HSE06+D3(BJ) gives a neutral missing sulfur atom (VS) (site 4 of 7) in Ti2Mo2S7Te in No. 156 (36 atoms/cell) a DOS near EF (about ±0.4 eV) of 0.256 states/eV per atom, a spin polarisation in the vicinity of the Fermi level of 27.79 % and a maximum site-projected spin moment of 0.539 μB. HSE06 predicts that the YScTe3(010) surface in No. 11 (film thickness 6.3 Å) has a surface energy per unit area of 0.6 J/m^2. optPBE-vdW gives a neutral missing zinc atom (VZn) (site 2 of 2) in Mg2CdZnS4 in No. 156 (48 atoms/cell) (remark: doubtful: the moment doesn't fit the electron count, so bands are partly filled on this k-mesh) a total spin moment per cell of 1.753 μB and a maximum site-projected spin moment of 0.245 μB. PBEsol gives the Mn2FeGa(110) surface in No. 225 (film thickness 4.1 Å) a DOS near EF (about ±0.2 eV) of 1.145 states/eV per atom, a spin polarisation in the vicinity of the Fermi level of -21.02 % and a maximum site-projected spin moment of 3.069 μB. HSE06 gives the Ag2SnSTe2(100) surface in No. 36 (film thickness 19.9 Å) an electron affinity of 4.5 eV. PBEsol gives a (110)-oriented slab of Ni4Zn (around 12 Å thick, {210} surface in the parent cubic setting, substitutional Pt on the outermost Ni sites) a mean nearest-neighbour distance of 2.448 Å, a z_max − z_min of the atomic positions of 11.09 Å and a substituent–host nearest-neighbor distance in the film of 2.473 Å. rVV10 predicts that a sheet of Hf3ZrS2Se6 in Pm (1 layer) has an IP of 5.8 eV. HSE06 predicts that cadmium substituting for indium (CdIn) (site 1 of 3) in In7GaP8 in No. 42 (1 in every 14 substituted) has a calculated largest eigenvalue gap in the neighborhood of the Fermi level of 1.424 eV and a calculated energy gap between occupied and unoccupied states of 0.000 eV. r²SCAN predicts that the ScRhCu2(100) surface in No. 139 (film thickness 5.5 Å) has a surface energy per unit area of 2.1 J/m^2. SOGGA gives HfTi2MoN4 in P2/m a DOS near EF (about ±0.4 eV) of 0.442 states/eV per atom. r2SCAN+SOC predicts that tin substituting for aluminum (SnAl) (site 1 of 4) in Ga2Al2NP3 in No. 6 (1 in every 8 substituted) has an energy of substitution of 2.4 eV. HSE06 predicts that the Li2HgSiSe4(100) surface in No. 121 (film thickness 11.4 Å) has a calculated Eg of 2.1 eV. PBEsol gives the La3Pt3P2(010) surface in No. 63 (film thickness 11.0 Å) a DOS near EF (about ±0.2 eV) of 0.525 states/eV per atom. HSE06 predicts that the BaRh2In5(010) surface in No. 71 (film thickness 15.6 Å) (remark: doubtful: it includes the strain energy of another functional's geometry) has a surface energy per unit area of 0.9 J/m^2. r²SCAN gives Ga6PNAs3Sb in No. 6 an atomic volume of 21 A^3/atom. evGW0@r2SCAN predicts that SrGe2O5 in No. 15 has a calculated largest eigenvalue gap in the neighborhood of the Fermi level of 5.181 eV and a calculated energy gap between occupied and unoccupied states of 5.181 eV. r2SCAN+D3(BJ) predicts that a neutral Ca vacancy in CaH2O2 in P-3m1 (45-atom cell) has a total spin moment per cell of 2 μB. optB88-vdW predicts that Mg substituting for Mn in Mn2Al in I4/mmm (1 in 18) (remark: doubtful: it includes the strain energy of another functional's geometry) has an energy of substitution of 2.1 eV. HSE06 predicts that Ag3SeF2 in No. 71 has a DOS near EF (about ±0.4 eV) of 0.173 states/eV per atom. PBEsol gives the (001) surface of alpha-Sr2CrO4 in I4/mmm (18.8 Å film) a surface energy per unit area of 0.7 J/m^2. r2SCAN+rVV10 gives platinum substituting for nickel (PtNi) in Cr3Ni in No. 223 (1 in every 8 substituted) an energy of substitution of -0.4 eV. PBEsol gives zirconium substituting for strontium (ZrSr) (site 1 of 2) in SrSn3 in No. 166 (1 in every 8 substituted) a DOS near EF (about ±0.4 eV) of 0.500 states/eV per atom. PET-OMat-S (machine-learned potential) predicts that a neutral magnesium self-interstitial (Mg_i) in Sr2MgAg3Bi4 in No. 115 (30-atom supercell, referenced to the pure elements) has a defect formation energy of 1.6 eV. HSE06 gives a neutral missing scandium atom (VSc) (next to 1 Sc, 3 Y and 12 Zn) in YSc3Zn8 in No. 156 (36 atoms/cell) a DOS near EF (about ±0.4 eV) of 0.507 states/eV per atom. MACE-MPA-0 (machine-learned potential) predicts that a neutral O interstitial in Sn3GeO8 in Cm (36-atom cell, from the pure elements) has a defect formation energy of 1.5 eV. sX-LDA gives the CaY2As2(100) surface in No. 127 (film thickness 7.8 Å) (remark: doubtful: this k-mesh is coarse for a metal) an electron affinity of 3.5 eV. PBEsol predicts that the NiVO4(001) surface in No. 12 (film thickness 6.0 Å) has a DOS near EF (about ±0.2 eV) of 0.201 states/eV per atom, a spin polarisation in the vicinity of the Fermi level of -28.62 % and a maximum site-projected spin moment of 0.813 μB. HSE06 predicts that LiSr4Ta2NbO12 in No. 139 (remark: doubtful: the cell and its end members may not have kept one structure) has an energy relative to the composition-weighted average of LiSr4Ta3O12 and LiSr4Nb3O12 in their Im-3m forms of -0.265 meV/atom. r²SCAN predicts that gallium substituting for magnesium (GaMg) in MgZn4S4Se in No. 44 (1 in every 5 substituted) has a total spin moment per cell of 0.986 μB and a maximum site-projected spin moment of 0.264 μB. r²SCAN predicts that niobium substituting for palladium (NbPd) in TiPdGe in No. 189 (with 11.1% niobium) has a lattice constant a of 6.741 Å, a unit-cell edge length c of 3.581 Å, a doped-site bond distance d_avg, averaged over the 4 nearest neighbours of 2.660 Å and a per-atom volume change ΔV/V0 of 0.606 %. AM05 predicts that a neutral Mg vacancy (next to 4 S) in Mg2Cd2S3Se in Cm (32-atom cell, from the pure elements) (remark: doubtful: it includes the strain energy of another functional's geometry) has a defect formation energy of 5.6 eV. MACE-MPA-0 (machine-learned potential) gives the (11-20) surface of CuInO3 in R3m (6.8 Å film) a surface energy per unit area of 0.8 J/m^2.